Calculated properties

Within scalar-relativistic r²SCAN, the Sr–Ta pair (neutral atoms, isolated) (spin treatment: unrestricted, state: lowest found) is found to have a ⟨S^2⟩ at 2.4 Å separation of 9.07 and a ⟨S^2⟩ at 2.6 Å separation of 9.18.
Within scalar-relativistic r²SCAN, the Al–Rb pair (neutral atoms, isolated) (spin treatment: unrestricted, state: lowest found) is found to have a ⟨S^2⟩ at 0.5 Å separation of 0.00, a ⟨S^2⟩ at 0.6 Å separation of 6.00, a ⟨S^2⟩ at 0.7 Å separation of 1.00, a ⟨S^2⟩ at 0.8 Å separation of 1.00, a ⟨S^2⟩ at 0.9 Å separation of 2.09 and a ⟨S^2⟩ at 1 Å separation of 2.02.
Within scalar-relativistic r²SCAN, an isolated pair of neutral Zn and Hg atoms (lowest electronic state found, spin-unrestricted) is found to have a ⟨S^2⟩ at 2.4 Å separation of 0.00, a ⟨S^2⟩ at 2.6 Å separation of 0.00 and a ⟨S^2⟩ at 2.8 Å separation of 0.00.
Within scalar-relativistic r²SCAN, the Rh–Lu pair (neutral atoms, isolated) (spin treatment: unrestricted, state: lowest found) is found to have a ⟨S^2⟩ at 1.4 Å separation of 0.33, a ⟨S^2⟩ at 1.5 Å separation of 0.23, a ⟨S^2⟩ at 1.6 Å separation of 0.07, a ⟨S^2⟩ at 1.8 Å separation of 0.00 and a ⟨S^2⟩ at 2 Å separation of 0.00.
the As–Sr pair (neutral atoms, isolated) (spin treatment: unrestricted, state: lowest found) was studied in scalar-relativistic r²SCAN, where its ⟨S^2⟩ at 0.7 Å separation equals 0.75, its ⟨S^2⟩ at 0.8 Å separation equals 0.75, its ⟨S^2⟩ at 0.9 Å separation equals 0.75, its ⟨S^2⟩ at 1 Å separation equals 0.75, its ⟨S^2⟩ at 1.1 Å separation equals 0.75 and its ⟨S^2⟩ at 1.2 Å separation equals 0.75.
Within scalar-relativistic r²SCAN, an isolated pair of neutral Cs and Pb atoms (lowest electronic state found, spin-unrestricted) is found to have a ⟨S^2⟩ at 1.5 Å separation of 0.76, a ⟨S^2⟩ at 1.6 Å separation of 0.76, a ⟨S^2⟩ at 1.8 Å separation of 0.76, a ⟨S^2⟩ at 2 Å separation of 0.76, a ⟨S^2⟩ at 2.2 Å separation of 0.75 and a ⟨S^2⟩ at 2.4 Å separation of 0.75.
Within scalar-relativistic r²SCAN, the Sc–Mo pair (neutral atoms, isolated) (spin treatment: unrestricted, state: lowest found) is found to have a ⟨S^2⟩ at 0.25 Å separation of 3.76, a ⟨S^2⟩ at 0.3 Å separation of 3.76, a ⟨S^2⟩ at 0.35 Å separation of 8.75, a ⟨S^2⟩ at 0.4 Å separation of 8.75, a ⟨S^2⟩ at 0.45 Å separation of 0.76 and a ⟨S^2⟩ at 0.5 Å separation of 0.76.
the Mg–Pt pair (neutral atoms, isolated) (spin treatment: unrestricted, state: lowest found) was studied in scalar-relativistic r²SCAN, where its ⟨S^2⟩ at 1.2 Å separation equals 0.81, its ⟨S^2⟩ at 1.3 Å separation equals 0.56, its ⟨S^2⟩ at 1.4 Å separation equals 0.25, its ⟨S^2⟩ at 1.5 Å separation equals 0.00, its ⟨S^2⟩ at 1.6 Å separation equals 0.00 and its ⟨S^2⟩ at 1.8 Å separation equals 0.00.